amorphous SiBCN with 8 at.% H (Si28B24N54C8H10 model), reaction Si-C + NH3 → Si-NH2 + H-C of one molecule with one Si-C bond, at one 1.82 Å bond picked as typical, with the attacked Si bonded to 3 N and 1 C, and the leaving C to 2 B and 2 Si at angles of 104°, 111° and 119° to the bond, with the molecule beside it, before it reacts
functional: r²SCAN+rVV10
remark: the glass is a bond-switching model; other bonds change too
q_Bader(attacked Si): 3.06 e
AIM charge on the departing carbon atom: -2.63 e
QTAIM charge of the molecule's N atom: -1.52 e
Bader charge on the transferred H atom: 0.46 e